formula; symmetry; method; result
monoclinic C10H10ClNO4; P2_1/m, monoclinic; r2SCAN+rVV10; "electron density of states mass 10 m_e; effective density of conduction states at 300 K 8.1e+20 per cm³; distance to the next conduction band 0.11 eV; hole mass 14 m_e; hole density of states mass 16 m_e; effective density of valence states at 300 K 1.6e+21 per cm³"
monoclinic Hf4Ni2AsP; Pm, monoclinic; r2SCAN meta-GGA; "interband ε2 (3 eV) 13; interband ε2 (5 eV) 11"